Calculated properties

Formula, Space group, System, Functional, "Mean width of the phonons, as a share of their frequency, at 300 K by the Boltzmann equation in r2SCAN, with one element's mass changed [%]", "Share of the lattice thermal conductivity that is tunnelling between modes at 300 K by the Boltzmann equation in r2SCAN, with one element's mass changed [%]", "Share of the heat-carrying phonons' scattering that is by four-phonon collisions at 300 K by the Boltzmann equation in r2SCAN, with one element's mass changed [%]", "Free path beyond which half of the heat is carried at 300 K by the Boltzmann equation in r2SCAN, with one element's mass changed [nm]"
trigonal LuFe2ScO6, P3, "temperature: 300, mass of: Sc, mass: 175.0", "Boltzmann equation in r²SCAN, with Sc's mass set to 175", 2.10, 8.21, 4.5, 64.8